{"formula": "silicon substituted for nickel at the Σ11 (113)[1-10] symmetrical tilt grain boundary in fluorite-structured NiSi2", "case": "on an Ni site 1.9 Å from the boundary plane, one antisite atom per 0.72 nm²", "xc": "DFT-r2SCAN", "remark": "not checked against measurements", "E_seg relative to a substitutional site in bulk NiSi2 (negative if bound) [eV]": -0.61}